First-principles data

MS-B86bl predicts that BaAg2SnSe3Te (#1) (-3% equibiaxial strain in (001)) has a median energy of the optical transitions of 4.042 eV, an energy relative to the unstrained cell of 7.334 meV/atom and a mean in-plane stress, positive in tension of -1.221 GPa.

PBEsol predicts that Co3PdNi4 (C2/m) (at 2.5 GPa) has a longest distance from Co to its first shell of neighbours of 2.616 Å and a change in volume of -1.072 %.

r²SCAN+D3(BJ) predicts that C12H9NOS2 (P21/c) (remark: doubtful: two programs disagree under rVV10) has a lattice constant b of 7.191 Å.

r2SCAN gives MgNb2B6 (#191) a formation energy of -0.6 eV/atom.

r2SCAN gives Na3Ag3As2 (R-3m) (+2.4% uniaxial strain along [1-100]) a calculated band gap of 0.5 eV.

HSEsol predicts that V2MoS2Se4 (P3m1) has a magnetic moment of 0.2 μB/atom.

r2SCAN predicts that KBiSn2O6 (#146) has an electron effective mass of 0.61 m_e.

PET-OMat-S (machine-learned potential) predicts that Co3AgAl3 (#107) has a bulk modulus of 106 GPa.